Calculated properties

1. AlBrCl2 on the mixed aluminum/scandium-terminated Al3Sc (111) surface: rev-vdW-DF2 nearest-neighbour distance from adsorbate Al to surface Al 2.62 angstrom, minimum bond length from adsorbed-species aluminum to surface scandium 3.11 angstrom, minimum bond length from adsorbed-species bromine to surface scandium 2.90 angstrom, minimum bond length from adsorbed-species bromine to surface aluminum 3.00 angstrom, minimum bond length from adsorbed-species chlorine to surface scandium 2.65 angstrom, d(Al–Br) in the adsorbate 2.56 angstrom
2. adatom of silicon on the Si-terminated (0001) facet of the R-3m phase of CaSi2, ideal cut, lowest-energy termination: r²SCAN (remark: this method missed its lab check on pure metals' adatoms; this ideal face wouldn't be stable in equilibrium) migration energy Em 0.99 eV, diffusion activation energy including the defect formation energy, for the stoichiometric crystal at 300 °C 1.15 eV
3. Si3N4, recoiling Si atom, β-Si3N4 structure, bonded to 4 N, 182-atom cell at 0 K, kicked along [0.23 0.03 -0.26 1], 60° from pointing at a bonded neighbour, on a line that passes 1.2 Å from the N atom 3.4 Å ahead: r2SCAN molecular dynamics (remark: not checked against measurements; run without spin, though a magnetic state lies lower) total formation energy of the relaxed defects left by a recoil of 35.7 eV 14.77 eV
4. low quartz (SiO2), zirconium-for-silicon substitution, charge -1, spin 1/2, about C2 symmetry, nucleus: Zr with 4 O at 2.00 to 2.02 Å, part of the defect and with the most spin: DD-PBE0 on HSE06 geometries (remark: hardly checked against measurements for such a metal; a lower, rearranged state exists; the orbital term is left out, and may be large; the isotropic part lacks core polarization) ⁹¹Zr dipolar hyperfine term T (A∥ = a_iso + 2T) -4.05 MHz
5. CH2NH2(ads) → CH2NH(ads) + H(ads) on Si-terminated PtSi(011) (axes b < a < c): harmonic transition-state theory on RPBE//rev-vdW-DF2 log10 k_fwd (s⁻¹) at 200 °C 3.9, log10 k_fwd (s⁻¹) at 300 °C 5.4, log10 k_fwd (s⁻¹) at 400 °C 6.5, log10(k_rev/s⁻¹) at 300 °C, per site at unit coverages -0.2
6. a-BN with sp² hybridization, reaction B-N + NH3 → B-NH2 + H-N of one molecule with one B-N bond, at one 1.51 Å bond picked for a low transition state and for a low product, with the attacked B bonded to 3 N, and the leaving N to 3 B at angles of 105° and 135° to the bond: r2SCAN+rVV10 (remark: the glass is a bond-switching model; the highest of 2 saddles) ZPE correction to the barrier measured from the separated reactants (free gas and empty glass) 0.05 eV
7. gaseous CoCl2(OH2), name: aquadichlorocobalt: r2SCAN-D4//ωB97X-D3(BJ) (remark: not checked against measurements) vertical IE 9.09 eV, adiabatic ionization potential 8.76 eV, vertical electron affinity 1.68 eV, adiabatic electron affinity (AEA) with the anion as a loose complex of fragments 2.24 eV
8. the reaction O2* → 2 O* on Si-terminated TaSi2(10-12): RPBE//rev-vdW-DF2 (remark: it probably has a faster way to split; no saddle, as the path falls straight to the products; a reactant or product has no intact minimum) barrier along the proposed path, relative to the gas-phase reactant -2.07 eV
9. gas-phase dissociation Co(EtCp)H → Co(EtCp) + H: ωB97M-V//ωB97X-D3(BJ) (remark: not checked against measurements) bond dissociation energy (BDE) at 0 K 3.02 eV
10. thermal ALD of WSi2 on Si-terminated tetragonal WSi2(112) from W(C6H6)2, then SiCl4, then H2, doses: 10 Pa for 2 s then 100 Pa for 10 s then 100 Pa for 10 s, with 5 s purges: a mean-field microkinetic model on r2SCAN+rVV10//rev-vdW-DF2 (worse than guessing on published processes) (remark: this model missed its lab check; the model has no sink for the precursor's carbon, so any that stays limits growth; some by-products' volatility is assumed; no growth of WSi2, with solid SiC favoured; that may be false, as this functional puts deposition too far uphill; the lack of growth may be false, as a ligand can't leave in the model) net Si growth per cycle at 100 °C 0.00 atoms/nm², net W growth per cycle at 100 °C 0.00 atoms/nm², net Si growth per cycle at 200 °C 0.00 atoms/nm², net W growth per cycle at 200 °C 0.00 atoms/nm²
11. CH3CH2OH* → CH3CHOH* + H* on Mo(110) precovered with 10.7 F/nm², 1.12 nm² cell: RPBE//rev-vdW-DF2 (remark: the layer has a lower arrangement that the search missed; the barrier may be too high, as the path starts above the reactants' lowest state; the layer rearranges into a higher form than its reference, and a lower one may exist) activation barrier relative to the adsorbed reactant 1.58 eV, ΔΔE_TS (covered − clean, each vs. gas phase) 0.48 eV
12. gaseous HfBr2, name: hafnium dibromide: binary-encounter-Bethe (BEB) theory on Hartree-Fock orbitals with an ωB97M-V threshold (remark: not checked against measurements; Hartree-Fock's electronic state may differ from DFT's; spin-contaminated) Maxwellian-averaged ionization rate coefficient at an electron temperature of 2 eV 7.3e-16 m³/s, Maxwellian-averaged ionization rate coefficient at an electron temperature of 3 eV 4.8e-15 m³/s, Maxwellian-averaged ionization rate coefficient at an electron temperature of 5 eV 2.6e-14 m³/s, Maxwellian-averaged ionization rate coefficient at an electron temperature of 10 eV 1.1e-13 m³/s
13. rutile TiO2, (001) film strained 50% of the way to the lattice of SnO2, space group I-4: r2SCAN+rVV10 (remark: not checked against measurements; its symmetry isn't settled) strain-induced energy change ΔE from the zero-stress state 21.8 meV per formula unit, mean in-plane stress σ∥ (tension positive) 5.8 GPa, biaxial strain (positive = tensile) 1.78 %
14. electron-induced breakup of a free V(SiH3)Cl3 molecule into structurally rearranged V(SiH3)Cl2⁺, a neutral chlorine atom and 2 outgoing electrons: ωB97M-V//ωB97X-D3(BJ) (remark: not checked against measurements; unsure, as CCSD(T) disagrees) 0 K thermochemical threshold energy 10.51 eV
15. otherwise clean Si(001)-2×1, strained by −3.0% in its plane, reaction SiH3* → SiH2* + H* (decomposition of an adsorbed fragment; the group's H moves to a surface Si atom that is three or more bonds from its site, and its Si atom bonds to a surface Si atom that is two bonds from its site) at the two atoms of one dimer (Si-SiH3 and Si-H), 2.22 nm² cell: HSE06-D3(BJ)//r2SCAN+rVV10 (remark: not checked against measurements; a state with two lone dangling bonds may have a lower, spin-polarized form) energy of reaction -0.56 eV
16. 4H-SiC [P63mc, hexagonal], fluorine interstitial defect, 4H polytype, charge -1: r²SCAN (remark: such values missed their lab check) initial-state ΔEB(C 1s) w.r.t. perfect crystal (avg. of 3 atoms at r = 2.3 Å from defect center, lower-valued of 2 site types at this r) -0.81 eV, carbon 1s initial-state chemical shift in binding energy, referenced to the perfect lattice and averaged over the 3 atoms in the higher-valued of 2 distinct sets lying 2.3 Å from the centre of the defect -0.55 eV